DFT results

- OH-terminated Cu$_{2}$O(100) (5.6 bridging groups per nm², a model for native Cu oxide) relative to OH-terminated amorphous SiO$_{2}$ (4.1 groups per nm²), initial uptake of MoCl5 after the inhibitor (dimethylamino)trimethylsilane (100 Pa; a full layer wherever it stays), 10 Pa precursor partial pressure: transition-state theory on r²SCAN+rVV10 (no better than guessing on published processes) (remark: this method missed its lab check on sticking probabilities; first steps on ideal surfaces, not a film's selectivity; one patch of a glass that a learned potential made; the slab has a lower form; this approach missed its lab check on selectivity; uptake on oxidised Cu is rough) log10 of the uptake rate on oxidised Cu over that on SiO$_{2}$ at 250 °C 2.3